First-principles data

Within DFT (r2SCAN), Br_C in monoclinic tetraboron carbide (space group Cm) (lattice site of multiplicity 2 and Wyckoff letter a, bonded to 4 B, bond lengths averaging 1.56 Å) (remark: this charge state isn't settled) is found to have a shortest Br–B bond length, q = +3 of 1.94 Å, a Br off-site displacement, q = +3 of 0.42 Å, a shortest Br–B bond length, q = +2 of 1.94 Å, a Br off-site displacement, q = +2 of 0.42 Å, a shortest Br–B bond length, q = 0 of 1.94 Å and a Br off-site displacement, q = 0 of 0.40 Å.